First-principles data

When perovskite-type LaRh3B(110) (terminated by a half layer of Rh, with LaRhB beneath) is calculated with r2SCAN, the WF is 3.64 eV.

When the (10-14) surface of Al2(SeO4)3 (R-3) (ending in O over O and AlO) is calculated with r2SCAN, the calculated surface gap is 3.98 eV.

We ran HSE06 on SrSnGeO5(110) (C2/c) (O-terminated, with Sr beneath, from the bulk band edges) and found that its CBM depth below vacuum is 4.12 eV.

We ran r2SCAN+rVV10 with HSE06 band edges on Tb on Zn's site in Zn2TeSe (P-4m2) (remark: further charges may be stable; 4f levels left out) and found that its (-/+) defect level above the top of the valence band is 1.94 eV and its (-/+) defect level below the bottom of the conduction band is 0.04 eV.

We ran r2SCAN+rVV10 on the (10-1) surface of MoSbOF9 (P21/c) (ending in O over F, F (out of SbF2), Mo, 2 F, F, F, F, F, O, SbF (out of SbF2), F, SbF2 and Mo) and found that its displacement of surface oxygen atoms away from the middle of the slab is -0.09 angstrom.

When barite-type barium fluoroberyllate(210) (F-terminated, with F and BaBeF beneath) is calculated with r2SCAN, the occupied surface-state level above the bulk VBM is 0.72 eV, the surface LUMO depth below the bulk conduction band minimum is 0.19 eV and the half the trace of the surface stress tensor (tensile positive) is 0.9 N/m.

When Ag on Ba's site in BaAg2SnSe4 (I222) is calculated with DD-RSH-CAM, the (-/0) defect level above the top of the valence band is 0.03 eV and the (-/0) defect level below the bottom of the conduction band is 1.26 eV.

When Cl on S's site in GaS (P-6m2) (site 2i at 2/3 1/3 0.15, in the growth that favours it most) is calculated with r2SCAN+rVV10 with HSE06 band edges, the midgap formation energy is 1.13 eV.

When La3Ni2As2N3(112) (I4/mmm) (As-terminated, with LaN beneath) is calculated with r2SCAN, the WF is 3.06 eV.

When Ba2YInTe5(100) (Cmc21) (Ba2YInTe5-terminated, with Ba2YInTe5 beneath, from the bulk band edges) is calculated with r2SCAN+rVV10, the IP is 4.82 eV.

When a hydrogen interstitial in NH4CsF2 (Pnma) (μi fixed by the host's decomposition phases) is calculated with r2SCAN with HSE06 band edges, the formation energy at the VBM for charge state +1 is -3.99 eV and the formation energy at the VBM for charge state -1 is 6.71 eV.

We ran r2SCAN on Mn2Ni3Pt3(010) (Pmmm) (Mn2NiPt-terminated, with Ni2Pt2 beneath) and found that its WF is 4.62 eV.

We ran HSE06 on Zn4Ta2O9(10-10) (P-3c1) (Zn2O2-terminated, with O beneath, from the bulk band edges) and found that its CBM depth below vacuum is 2.55 eV.

We ran r2SCAN+rVV10 on a (20-1) slab of ReOF4 (rhenium(VI) oxytetrafluoride) (C2/c) (F-terminated, with OF beneath) and found that its displacement of surface fluorine atoms away from the middle of the slab is -0.76 angstrom.

When a vacant strontium site in Sr3TeS2 (Immm) (4i site at (0, 0, 0.32), under the growth conditions most favorable for the defect) is calculated with r2SCAN+rVV10 with HSE06 band edges (remark: further charges may be stable), the midgap formation energy is 1.04 eV.

When Sc3AsSe2 (Immm) is calculated with r2SCAN, the cell volume per atom is 20.5 Å3/atom.

When beryllium substituting for boron in Mg3BN3 (magnesium boron nitride) (P4/mmm) is calculated with HSE06, the (-/0) defect level above the top of the valence band is 0.06 eV and the (-/0) defect level below the bottom of the conduction band is 1.20 eV.

When interstitial hydrogen in CuAl3As2Se2 (P-4m2) is calculated with HSE06, the (-/+) defect level above the top of the valence band is 0.85 eV and the (-/+) defect level below the bottom of the conduction band is 1.18 eV.

When Ba2Sc2O5(110) (C2/c) (terminated by a half layer of O, with O and Ba beneath, from the bulk band edges) is calculated with r2SCAN, the IP is 5.00 eV.

We ran r2SCAN on AlTi3N4(100) (Pm-3m) (AlTiN2-terminated, with Ti2N2 beneath and, on the other side, Ti2N2-terminated, with AlTiN2 beneath) and found that its mean surface energy γ is 1.39 J/m² and its average isotropic surface stress (positive = tensile) is 4.3 N/m.

When a random solid solution of Pb0.933Cr0.067Te (Fm-3m) is calculated with r2SCAN+rVV10, the mixing enthalpy is 23.0 meV/atom, the enthalpic interaction parameter is 0.740 eV per shared site, the net spin magnetic moment per atom is 0.13 Bohr magnetons per atom, the crystal density is 8.05 g cm⁻³ and the relative excess volume V^E/V_Vegard is 0.3 %.

When PdH2S4O14(100) (P21/c) (H-terminated, with O beneath) is calculated with r2SCAN+rVV10, the local magnetic moment of the topmost Pd atoms is 1.40 μ_B.

We ran HSE06 on scandium substituting for hafnium paired with aluminum substituting for hafnium in monoclinic hafnium dioxide (remark: the host may rearrange around Al_Hf–Sc_Hf(0)) and found that its metastable (-/0) defect level above the top of the valence band is 1.90 eV and its metastable (-/0) defect level below the bottom of the conduction band is 3.78 eV.

When monoclinic scandium(III) oxide(20-1) (O-terminated, with O and 2 Sc beneath, from the bulk band edges) is calculated with HSE06, the IP is 7.97 eV.